{"formula": "free-standing (111) slab of cubic (Fm-3m) HfO2 with 5 cation layers", "case": "with 2 H2O taken up on each face per 44 Å² cell", "xc": "r2SCAN on r2SCAN+rVV10 geometries", "remark": "not checked against measurements", "energy of the parent bulk crystal relative to the bulk monoclinic (P21/c) phase [meV per cation]": 233.2}
{"formula": "t-Hf0.5Zr0.5O2 (110) slab in vacuum (P42/nmc, 6 cation layers)", "case": "indexed on a 3.6 × 3.6 × 5.2 Å cell, Hf and Zr in alternate planes, with 2 × (O added as a peroxide) on each face per 26 Å² cell", "xc": "LDA on r2SCAN+rVV10 geometries", "remark": "not checked against measurements", "energy of the parent bulk crystal relative to the bulk monoclinic (P21/c) phase [meV per cation]": 84.7}
{"formula": "substrate-free ZrO2 film 5 cation layers thick, cut parallel to the (111) plane of the non-polar Pbcn crystal", "case": "indexed on a 5.0 × 5.6 × 5.2 Å cell, in-plane lattice relaxed, with areas as cut, bare", "xc": "LDA on r2SCAN+rVV10 geometries", "remark": "not checked against measurements", "energy of the parent bulk crystal relative to the bulk monoclinic (P21/c) phase [meV per cation]": 198.1}